{"compound": "PbMgP2O8", "space_group": "C2/m, No. 12", "method": "HSE06", "computed band gap [eV]": 2.76}
{"compound": "PdPtHf2", "space_group": "P4/mmm, No. 123", "method": "r2SCAN+rVV10", "near-Fermi-level density of states (DOS, window half-width ≈ 0.2 eV) [states/eV per atom]": 0.804, "Fermi-surface average of vF [10⁵ m/s]": 5.655}